1. molybdenum mononitride (MoN) (space group No. 62), phosphorus interstitial migration, kick-out configuration with P in place of N at the energy minimum, transport along the fastest axis [001]: r2SCAN + harmonic transition-state theory (remark: not checked against measurements; the small cell strains the interstitial, raising its energy; the small cell strains the saddle, raising its energy; one saddle of the network is mostly a move of host atoms, with an assumed prefactor; a lower path may have been missed; most of the impurity would be trapped at vacancies, so a measured diffusivity would be lower; reaching this path from the most stable site may cost more) log₁₀ D (D in m²/s) at 100 °C -50.9, log₁₀ D (D in m²/s) at 400 °C -31.2, log₁₀ D (D in m²/s) at 800 °C -22.2, effective activation energy of diffusivity, −k_B d(ln D)/d(1/T), at 400 °C 3.26 eV, log₁₀ of the diffusivity prefactor in m²/s at 400 °C -6.8
2. zirconium nitride (ZrN) (space group No. 225), argon interstitial migration, stable configuration: substitutional Ar on the N sublattice plus the ejected N atom: r2SCAN+rVV10 + harmonic transition-state theory on rescaled r2SCAN geometries and vibrations (remark: not checked against measurements; the small cell strains the interstitial, raising its energy; the small cell strains the saddle, raising its energy; one saddle of the network is mostly a move of host atoms, with an assumed prefactor; most of the impurity would be trapped at vacancies, so a measured diffusivity would be lower) log₁₀ D (D in m²/s) at 100 °C -30.2, log₁₀ D (D in m²/s) at 400 °C -19.9, log₁₀ D (D in m²/s) at 800 °C -15.1, effective activation energy of diffusivity, −k_B d(ln D)/d(1/T), at 400 °C 1.71 eV, log₁₀ of the diffusivity prefactor in m²/s at 400 °C -7.1
3. ruthenium aluminide (RuAl) (space group No. 221), bromine interstitial migration: r2SCAN+rVV10 + harmonic transition-state theory on rescaled r2SCAN geometries and vibrations (remark: not checked against measurements; the small cell strains the interstitial, raising its energy; the small cell strains the saddle, raising its energy; most of the impurity would be trapped at vacancies, so a measured diffusivity would be lower) log₁₀ D (D in m²/s) at 100 °C -17.4, log₁₀ D (D in m²/s) at 400 °C -12.4, log₁₀ D (D in m²/s) at 800 °C -10.2, effective activation energy of diffusivity, −k_B d(ln D)/d(1/T), at 400 °C 0.82 eV, log₁₀ of the diffusivity prefactor in m²/s at 400 °C -6.3
4. single N atom inserted into amorphous TiSi, averaged over cells, tunneling neglected: RPBE + harmonic transition-state theory on rescaled r2SCAN geometries and vibrations (remark: not checked against measurements; mostly host atoms move at a saddle, so the prefactor is poor; for H in metallic glasses such barriers are mostly above the measured ones; a learned potential made the glass; may be off by several orders of magnitude) log10 diffusivity (m²/s, 25 °C) -43.0